Q: What does r²SCAN give for Ru2NbHf (P4/mmm)?
A: The colour parameter L* is 78, the a* value is -1, the CIE 1976 b* coordinate is -1 and the colour coordinate C* (CIELAB) is 2.

Task: estimate the r²SCAN result for ScAg2Ga2 (R-3m).
Answer: colour parameter L* 78, a* value 2, CIE 1976 b* coordinate 3 and colour coordinate C* (CIELAB) 3

Q: What does r²SCAN give for Bi2O2S (Pnnm)?
A: The energy spacing of the two uppermost valence bands is 0.00 eV.

Task: estimate the r²SCAN result for SnRhSm (P-62m).
Answer: average QTAIM charge of Sm 1.49 e, average QTAIM charge of Rh -1.30 e and average QTAIM charge of Sn -0.19 e

Q: What does r²SCAN+rVV10 give for CsK2AcCl6 (P21/c)?
A: The per-atom electron population of the occupied Cs(5p) states is 6.0, the DOS-weighted average of E − E_VBM over occupied Cs 5p states is -5.63 eV, the per-atom electron population of the occupied K(3p) states is 6.0, the DOS-weighted average of E − E_VBM over occupied K 3p states is -11.00 eV, the per-atom electron population of the occupied Ac(6d) states is 1.6 and the per-atom electron population of the occupied Ac(5f) states is 0.5.

Task: estimate the r²SCAN+rVV10 result for AlBi2Te2BrCl4 (C2/c).
Answer: Pugh's ratio B/G 1.88, P-wave velocity V_P 2.73 km/s, speed of sound (transverse waves) 1.52 km/s, mean sound velocity v_m 1.69 km/s, Θ_D 163 K and minimum lattice thermal conductivity 0.33 W m-1 K-1

Task: estimate the r²SCAN+rVV10 result for Pa2CsBr8 (P-1).
Answer: hole effective density of states (Nv) at 300 K 7.4e+20 cm⁻³, energy offset ΔE to the next same-spin valence band 0.11 eV and splitting between the highest spin-up and highest spin-down valence states 2.42 eV

Q: What does r²SCAN+U give for Cs2AgCeCl6 (Fm-3m)?
A: The net magnetization is 0.10 Bohr magnetons per atom.